DFT results

Within HSE06 on r2SCAN geometries, an O atom (bonded to 2 In, 1 Ga and 1 Zn; 2.79 Å from the defect) at an O vacancy with one H 3.7 Å away (charge -1; as H on metal; the missing O was bonded to 4 In; the metals nearest to the vacant site are Ga at 1.7 Å, In at 1.7 Å, In at 1.8 Å, In at 3.2 Å and Zn at 3.6 Å) in amorphous In-Ga-Zn oxide (In:Ga:Zn = 4:1:1) (remark: such values missed their lab check; a learned potential made the glass; it may ionize in a larger cell; metals trap two of the electrons, and in HSE06 such forms are almost never as stable as charge +1) is found to have a ¹⁷O quadrupolar coupling constant C_Q of -1.56 MHz.

Within LAK on r2SCAN geometries, an O atom (bonded to 3 Ga; 2.45 Å from the defect) at an O vacancy holding one H (charge +1; as H on metal; the missing O was bonded to 3 Ga; nearest metals Ga at 2.0 Å, Ga at 2.0 Å, Ga at 2.2 Å, Ga at 3.1 Å and Ga at 3.3 Å) in amorphous Ga2O3 (remark: such values missed their lab check; a learned potential made the glass) is found to have a ¹⁷O quadrupolar coupling constant C_Q of 5.64 MHz.

Within HSE06 on r2SCAN geometries, an O atom (bonded to 3 In and 1 Zn; 3.21 Å from the defect) at interstitial H (charge -1; as H on metal; nearest metals In at 1.7 Å, Zn at 1.8 Å, In at 2.1 Å, In at 3.3 Å and In at 3.4 Å) in amorphous InZnO_x (In/Zn = 2/1) (remark: such values missed their lab check; a learned potential made the glass; usually not the lowest form at this charge; the sign means little, as η is near 1) is found to have a ¹⁷O quadrupolar coupling constant C_Q of -2.37 MHz.

Within LAK on r2SCAN geometries, an O atom (neighbours Zn at 1.94 Å (which has 5 O), Zn at 2.02 Å (4 O), In at 2.08 Å (5 O), Zn at 2.19 Å (4 O); 2.21 Å from the defect) at an O vacancy with one H 4.2 Å away (charge -1; as H on metal; the missing O was bonded to 1 In and 3 Zn; the metals nearest to the vacant site are Ga at 1.5 Å, In at 1.8 Å, Zn at 2.5 Å, Zn at 2.6 Å and Zn at 3.3 Å) in amorphous phase of In-Ga-Zn-O with 1:1:4 cation stoichiometry (remark: such values missed their lab check; a learned potential made the glass; metals trap two of the electrons, and in HSE06 such forms are almost never as stable as charge +1) is found to have a ¹⁷O quadrupolar coupling constant C_Q of 3.43 MHz and an electric-field-gradient (EFG) asymmetry η of 0.34.

Within HSE06 on r2SCAN geometries, an O atom (bonded to 4 In; 3.35 Å from the defect) at interstitial H (charge -1; as a hydroxyl; nearest metals Zn at 2.6 Å, In at 2.9 Å, In at 2.9 Å, Ga at 3.0 Å and In at 3.1 Å) in amorphous In-Ga-Zn oxide (In:Ga:Zn = 3:1:1) (remark: such values missed their lab check; a learned potential made the glass; it may ionize in a larger cell; metals trap two of the electrons, and in HSE06 such forms are almost never as stable as charge +1) is found to have a ¹⁷O quadrupolar coupling constant C_Q of 2.52 MHz.

An O atom (bonded to 2 In and 2 Zn; 3.06 Å from the defect) at an O vacancy (charge 0; the missing O was bonded to 1 In and 2 Zn; nearest metals Zn at 1.6 Å, Zn at 1.6 Å, In at 1.9 Å, Zn at 3.3 Å and Zn at 3.4 Å) in amorphous In-Zn oxide (In:Zn = 1:2) was studied in DFT-r2SCAN (remark: such values missed their lab check; a learned potential made the glass), where its ¹⁷O quadrupolar coupling constant C_Q equals -2.33 MHz and its electric-field-gradient (EFG) asymmetry η equals 0.77.

An O atom (bonded to 3 In and 1 Ga; 2.82 Å from the defect) at an O vacancy (charge +2; the missing O was bonded to 1 In and 2 Ga; nearest metals Ga at 2.6 Å, In at 2.7 Å, In at 2.9 Å, Ga at 2.9 Å and Ga at 3.5 Å) in amorphous InGaO_x (In/Ga = 2/1) was studied in HSE06 on r2SCAN geometries (remark: such values missed their lab check; a learned potential made the glass; includes a lasting rearrangement of the glass), where its ¹⁷O quadrupolar coupling constant C_Q equals 3.66 MHz.

An O atom (bonded to 3 In at 2.04 to 2.12 Å) in amorphous phase of In-Ga-Zn-O with 3:2:1 cation stoichiometry (defect-free quenched configuration #5) was studied in LAK on r2SCAN geometries (remark: such values missed their lab check; a learned potential made the glass), where its ¹⁷O quadrupolar coupling constant C_Q equals 4.49 MHz.